Computed values

Within DFT (PBEsol), Y2Ga2Ge2N (I4/mmm) (on the lattice of Y2Sc2Ge2N) is found to have a calculated E_g of 0.00 eV.
Cr3AgSe8 (C2/m) (spins alternating (010) planes) was studied in HSEsol, where its calculated E_g equals 0.00 eV.
ordered Sr0.5Ca0.5PdSn2Si (C2) was studied in optB88-vdW, where its calculated E_g equals 0.00 eV.
Within r2SCAN meta-GGA, Pb2SnS3 (Pmmn) is found to have a calculated E_g of 0.72 eV.
C22H4F8O2 (P-1) (pressurized to 2 GPa) was studied in HSE06+D3(BJ), where its calculated E_g equals 2.45 eV.
Within GW (G₀W₀@r2SCAN), C6H3Cl3 (C2/c) ((001) biaxial strain, ε = -2.4%) is found to have a calculated E_g of 6.34 eV.
CrBi4Te7 (C2/m) ((010) biaxial strain, ε = -0.8%) was studied in PBEsol+DMFT, where its calculated E_g equals 0.00 eV.
Within GW (G₀W₀@PBE), ordered InSe0.5S0.5 (P-6m2) (+2% biaxial (0001) strain at constant perpendicular cell length) is found to have a calculated E_g of 0.86 eV.